Q: What does RPBE give for diffusion of Ga along the boundary of a Σ7 (321)[-111] symmetric tilt bicrystal of fcc Al (remark: the same calculation in r2SCAN missed its lab check)?
A: The ΔE for moving the solute from its most stable bulk Al site to the segregation site (negative = downhill) is -0.18 eV.